Calculated properties

Within DFT-PBEsol, the (11-20) surface of Mg3ZnS4 (P-6m2) (8.4 Å film) is found to have an E_surf of 0.52 J/m^2.
a (110)-oriented tetragonal TiTaNbC₃ surface (No. 107) (6.7-Å-thick slab) was studied in PET-MAD-S 1.6 (machine-learned potential), where its E_surf equals 1.72 J/m^2.
Within DFT-PBE, a (100)-oriented tetragonal LuNi₂B₂C surface (No. 139) (5.1-Å-thick slab) (remark: doubtful: it includes the strain energy of another functional's geometry) is found to have an E_surf of 2.46 J/m^2.
Within DFT-PBEsol, the (100) surface of Tl2CdGeTe4 (I-42m) (4.2 Å film) is found to have an E_surf of 0.25 J/m^2.
A (100) slab of lautite (CuAsS) (5.7-Å-thick slab) was studied in DFT-PBE, where its E_surf equals 0.33 J/m^2.
Within RPBE, a (0001)-oriented β-Sn₃N₄ surface (No. 176) (8.6-Å-thick slab) (remark: doubtful: it includes the strain energy of another functional's geometry) is found to have an E_surf of 1.32 J/m^2.
The (100) surface of Hf2Zr2AuCu (C2/m) (11.2 Å film) was studied in DFT-PBEsol, where its E_surf equals 2.53 J/m^2.
Within WC, the (001) surface of LiNbO3 (C2/c) (9.8 Å film) (remark: doubtful: it includes the strain energy of another functional's geometry) is found to have an E_surf of 2.48 J/m^2.
a (110)-oriented tetragonal CrSi₂ surface (No. 139) (13.1-Å-thick slab) was studied in PW91 (remark: doubtful: it includes the strain energy of another functional's geometry), where its E_surf equals 2.07 J/m^2.
Within DFT-r2SCAN, a (0001)-oriented rhombohedral VAlO₃ surface (No. 148) (18.2-Å-thick slab) (remark: doubtful: it includes the strain energy of another functional's geometry) is found to have an E_surf of 1.89 J/m^2.
Within DFT-PBEsol, a (010)-oriented monoclinic YNbO₄ surface (No. 13) (10.8-Å-thick slab) is found to have an E_surf of 1.44 J/m^2.
Within PET-OMAD-S (machine-learned potential), a (112̄0)-oriented O3-NaCoO₂ surface (No. 166) (8.8-Å-thick slab) is found to have an E_surf of 1.77 J/m^2.
Within DFT-r2SCAN, the (001) surface of GeSiO4 (P21/c) (9.4 Å film) (remark: doubtful: it includes the strain energy of another functional's geometry) is found to have an E_surf of 1.79 J/m^2.
The (001) surface of Mo2Re (Fmmm) (6.6 Å film) was studied in DFT-PBEsol, where its E_surf equals 3.27 J/m^2.
Within SevenNet-0 (machine-learned potential), the (11-20) surface of ZrSiC2 (R3m) (4.9 Å film) is found to have an E_surf of 1.81 J/m^2.
a (311)-oriented cubic Rh surface (No. 225) (11.4-Å-thick slab) was studied in r2SCAN+rVV10 (remark: doubtful: it includes the strain energy of another functional's geometry), where its E_surf equals 3.06 J/m^2.
a (112̄0)-oriented trigonal InBSb₂ surface (No. 156) (4.0-Å-thick slab) was studied in DFT (LDA) (remark: doubtful: it includes the strain energy of another functional's geometry), where its E_surf equals 0.36 J/m^2.
a (110)-oriented tetragonal HfZrN₂ surface (No. 123) (6.8-Å-thick slab) was studied in DFT-PBE, where its E_surf equals 1.39 J/m^2.
Within DFT-PBEsol, a (001)-oriented monoclinic Hg₂P₃Cl surface (No. 15) (15.0-Å-thick slab) is found to have an E_surf of 0.78 J/m^2.
The (11-20) surface of InBNSb (R3m) (7.2 Å film) was studied in DFT-PBEsol, where its E_surf equals 0.61 J/m^2.
Within WC, a (100)-oriented orthorhombic HfTiO₄ surface (No. 51) (3.9-Å-thick slab) (remark: doubtful: it includes the strain energy of another functional's geometry) is found to have an E_surf of 0.83 J/m^2.
Within DFT-r2SCAN, the (11-20) surface of WTiC2 (R-3m) (7.6 Å film) (remark: doubtful: it includes the strain energy of another functional's geometry) is found to have an E_surf of 3.29 J/m^2.
a (112̄0)-oriented trigonal CSi₃ surface (No. 156) (6.7-Å-thick slab) was studied in DFT-PBE (remark: doubtful: it includes the strain energy of another functional's geometry), where its E_surf equals 0.69 J/m^2.
Within DFT-PBE, a (001)-oriented δ-TiN surface (16.8-Å-thick slab) (remark: doubtful: it includes the strain energy of another functional's geometry) is found to have an E_surf of 1.11 J/m^2.